{"compound": "Ca₄Po₃Te", "space_group": "Pm3̄m, No. 221", "method": "GAM", "electron band mass [m₀]": 0.38}
{"compound": "KRbCd2Ir2Cl12", "space_group": "C2", "method": "PBEsol", "remark": "doubtful", "electron band mass [m₀]": 4.24}
{"compound": "AlLu₂LaO₆", "space_group": "Pmn2₁, No. 31", "method": "r2SCAN", "electron band mass [m₀]": 0.47}
{"compound": "Rb₃CsSe₁₂", "space_group": "P1, No. 1", "method": "r2SCAN", "electron band mass [m₀]": 1.08}
{"compound": "Hg₃Pb₂SnCa₃O₆Cl₆", "space_group": "Cm, No. 8", "method": "HLE16", "electron band mass [m₀]": 1.09}
{"compound": "US₂Cl₂", "space_group": "R3̄m, No. 166", "method": "HSE06+D3(BJ)", "electron band mass [m₀]": 3.28}
{"compound": "PbGeI₄", "space_group": "C2/m, No. 12", "system": "isolated sheet, layer count 1", "method": "r2SCAN+rVV10", "electron band mass [m₀]": 0.27}
{"compound": "Li₂KSb", "space_group": "Pmmn, No. 59", "method": "r2SCAN+rVV10", "electron band mass [m₀]": 0.30}